Simulation summary

Within vdW-DF2, CF3COOH adsorbed on W(110), with half a layer of O in threefold hollows (2×1) (coverage 0.88 per nm², intact) is found to have a shortest C_ads–W_surf bond distance of 2.27 Å.